## tetragonal ZnO (space group P42/mnm, no. 136), carriers: electrons
PBEsol, with HSE06's band energies results
electron mobility μe along the most favorable axis, from full electron–phonon matrix elements: 470 cm2/V·s
μe ⊥ c (tetragonal, trigonal or hexagonal): 370 cm2/V·s
μe ∥ c in a uniaxial crystal: 470 cm2/V·s
weighted electron mobility μ(m*_DOS/me)^(3/2): 54 cm2/V·s
electron transport lifetime τtr: 63 fs
magnitude of the thermoelectric power α for electron doping of 10¹⁸ cm⁻³ within that model: 270 μV K⁻¹

## chalcopyrite CuGaS2 (space group I-42d), carriers: electrons
PBEsol, with HSE06's band energies results
electron mobility μe along the most favorable axis, from full electron–phonon matrix elements: 900 cm2/V·s
μe ⊥ c (tetragonal, trigonal or hexagonal): 900 cm2/V·s
electron mobility along the c axis: 840 cm2/V·s
weighted electron mobility μ(m*_DOS/me)^(3/2): 78 cm2/V·s
electron transport lifetime τtr: 100 fs
magnitude of the thermoelectric power α for electron doping of 10¹⁸ cm⁻³ within that model: 240 μV K⁻¹